compound; space group; case; method; remark; result; measured
Nb; Im-3m; (001) surface, 14.7 Å thick; CHGNet 0.3.0 (machine-learned potential); -; surface energy 1.95 J/m²; Nb (Im-3m): mean surface energy = 2.21 J/m² (at melting point, in vacuum, zero creep)
CaFCl; P63/mmc; (11-20) surface, 5.9 Å thick; PBE+D3(BJ); doubtful: it includes the strain energy of another functional's geometry; surface energy 0.80 J/m²; -
PbGa9Pd2; P4/m; large pair separation; PET-OMAD-S (machine-learned potential); -; interaction energy of the pair (negative for attraction) 0.140 eV; -
RuWO4; P-421m; point defect P_O (next to 2 Ru and 1 W), 1-in-16 replacement; DFT-LDA; doubtful: it includes the strain energy of another functional's geometry; substitution energy 4.69 eV; -
SiC3; R3m; N substituting for C (next to 3 C and 1 Si), under -0.75% of biaxial strain in the (0001) plane ({111} on the underlying cubic axes), 1 in 21; HSE06 hybrid DFT; -; "calculated gap between filled and empty levels 1.184 eV; net spin moment of the cell 0.999 μB; largest spin moment on one atom 0.388 μB"; -
ordered Ga0.5Al0.5Sb; R3m; (11-20) surface, 4.3 Å thick; DFT-LDA; -; calculated band gap 1.15 eV; -
W3S5Se; Cm; 2D sheet, 2 ML; r2SCAN+D3(BJ); doubtful; electron affinity 3.72 eV; -
Cu2Ni; Immm; (100) surface, 5.0 Å thick; DFT (PBEsol); -; surface energy 2.19 J/m²; -